dangling bond on a silicon atom with two Si and one O nearest neighbors, in the vicinity of the interface of the Si(001)/SiO₂/HfO₂ stack, 0.6 Å into the Si from interface 1, the upper (001) face of Si against SiO2, total charge 0, reaction: Si• + NH3 → Si-NH2 + H
functional: RPBE
remark: one path at one site in one model; the bonds that change differ from those named; the released atom ends up bonded, not free; may include a change elsewhere in the stack; the products have a lower arrangement; not checked against measurements
energy of the final state relative to the neutral dangling bond alone and NH3 in the gas: 0.49 eV

silicon dangling bond backed by one germanium, one oxygen and one silicon atom near the interface of HfO₂/SiO₂ on Si₀.₇₅Ge₀.₂₅(001) strained to the silicon lattice, 0.6 Å into the Si0.75Ge0.25 from interface 1, the upper (001) face of Si0.75Ge0.25 against SiO2, total charge 0, reaction: Si• + NH3 → Si-NH2 + H
functional: r²SCAN+rVV10
remark: one path at one site in one model; the bonds that change differ from those named; the released atom ends up bonded, not free; the products have a lower arrangement; not checked against measurements
energy of the final state relative to the neutral dangling bond alone and NH3 in the gas: -0.19 eV

Si-centred dangling bond with O₂Si back-bonds near the interface of SiO₂ grown on Si(110), 1.4 Å into the amorphous SiO2 from interface 1, total charge 0, reaction: Si• + NH3 → Si-NH2 + H
functional: RPBE
remark: one path at one site in one model; the released atom ends up bonded, not free; an end point may not be fully relaxed; the path dips below its end; not checked against measurements
energy of the final state relative to the neutral dangling bond alone and NH3 in the gas: 0.64 eV